Calculated properties

## tetragonal UPS (space group P4/nmm, #129), substitutional nitrogen impurity at the sulfur site, substitution level 1/8
PET-OMat-S (machine-learned potential) results
substitution energy: 1.11 eV

## tetragonal AlPd2Nb (space group P4/mmm, #123)
HISS results
density of states within about 0.4 eV of the Fermi level: 0.473 states/eV per atom

## monoclinic Ta2TiSi2Ge4 (space group C2, #5)
PET-MAD-S 1.6 (machine-learned potential) results
volume: 15.2 Å³ per atom

## cubic Cu2Co (space group Fm-3m, #225), (111) surface, 15.6 Å thick film
DFT-PBEsol results
net moment: 0.56 μB per atom

## CsBrF (space group I4/mmm)
DFT-PBEsol results
shear modulus (Hill average): 7.85 GPa
Young's modulus (Hill average): 20.79 GPa
elastic constant C11: 25.50 GPa
elastic constant C12: 13.47 GPa
elastic constant C13: 13.11 GPa
elastic constant C33: 57.08 GPa

## tetragonal ZrHfCSi (space group P4/mmm, #123), (110) surface, 12.5 Å thick film
DFT (r2SCAN) results
density of states within about 0.2 eV of the Fermi level: 0.202 states/eV per atom

## tetragonal BiBa4Se2 (space group I4_1/amd, #141), neutral bismuth self-interstitial, relative to the pure elements, supercell of 28 atoms
hybrid DFT (HSE06) results
remark: doubtful: it includes the strain energy of another functional's geometry
defect formation energy: -1.70 eV

## FeZn (space group P4/mmm), (110) surface, 8.9 Å film
r2SCAN+rVV10 results
work function: 4.46 eV

## Pt2NiCu9 (space group Cmmm), neutral B interstitial, 24-atom cell, from the pure elements
rMS-RPBEl results
remark: doubtful: it includes the strain energy of another functional's geometry
defect formation energy: 0.39 eV

## rhombohedral ZnAu2PtSc4 (space group R-3m, #166)
r2SCAN+SOC results
remark: doubtful: it includes the strain energy of another functional's geometry
energy of formation: -0.90 eV per atom

## hexagonal InV4C2Sb (space group P-6m2, #187)
HISS results
theoretical band gap: 0.00 eV

## MoSTe, substitutional antimony impurity at the molybdenum site (8-fold site) in a sheet, substitution level 1/12
r2SCAN+rVV10 results
ionization potential: 5.09 eV

## rhombohedral CrBiF6 (space group R-3, #148), neutral bismuth-on-chromium antisite defect, 32-atom supercell
DFT-PBEsol results
net spin moment of the cell: 9 μB
largest spin moment on one atom: 2.489 μB

## rock-salt ScN (space group Fm-3m, #225), substitutional rhodium impurity at the scandium site, substitution level 1/27
DFT-PBEsol results
density of states within about 0.4 eV of the Fermi level: 0.039 states/eV per atom

## Ti4GaAlN2 (space group P-6m2), neutral Ti vacancy (site 2 of 2), 32-atom cell
DFT-PBEsol results
density of states within about 0.4 eV of the Fermi level: 0.412 states/eV per atom

## monoclinic Hf2TeSe5 (space group Pm, #6)
HSE06+D3(BJ) results
remark: doubtful
theoretical band gap: 0.67 eV

## tetragonal BiSn2Ga (space group I-42d, #122)
MACE-MPA-0 (machine-learned potential) results
elastic constant C44: 11.72 GPa
Poisson's ratio (Hill average): 0.387
longitudinal speed of sound in a polycrystal: 2.806 km/s
transverse speed of sound in a polycrystal: 1.205 km/s
elastic Debye temperature: 125.1 K

## monoclinic Ag3KTe2 (space group C2/m, #12), (110) surface, 8.6 Å thick film
TM results
electron affinity: 3.02 eV

## tetragonal GdTe2 (space group P4/nmm, #129), (100) surface, 8.8 Å thick film
hybrid DFT (HSE06) results
remark: doubtful: it includes the strain energy of another functional's geometry
surface energy: 0.41 J/m²

## monoclinic Sr5N2S2 (space group C2/m, #12)
DFT (r2SCAN) results
elastic Debye temperature: 295.2 K

## Al4Si4Te3Se (space group Pm)
hybrid DFT (HSE06) results
remark: doubtful: it includes the strain energy of another functional's geometry
energy of mixing from AlSiTe and AlSiSe in the R-3m structure: 4.486 meV/atom

## Ag6GeSO8 (space group I41/amd)
hybrid DFT (HSE06) results
theoretical band gap: 0.79 eV

## hexagonal Pb3Ca5 (space group P6_3/mcm, #193), (10-11) surface, 10.4 Å thick film
DFT-PBEsol results
surface energy: 0.63 J/m²

## MgZn2S3 (space group I-4m2), neutral Cu interstitial, 30-atom cell
DFT (r2SCAN) results
theoretical widest gap near the Fermi level: 2.456 eV
theoretical gap between filled and empty levels: 0.000 eV